Crystal & Space group & Case & Theory & Remark & ⁹¹Zr anisotropic hyperfine coupling constant b (A∥ = a + 2b) [MHz] \\
\hline
monoclinic ZrO2 & P21/c & Mg on Zr's site next to Si on Zr's site, charge -1, spin 1/2, about C1 symmetry, nucleus: Zr with 7 O at 2.04 to 2.30 Å, 2.15 Å from the atom with the most spin & r2SCAN on HSE06 geometries & this charge is never the stable one; the isotropic part lacks core polarization; in a test radical the isotropic part was over 25% off the all-electron value & -0.62 \\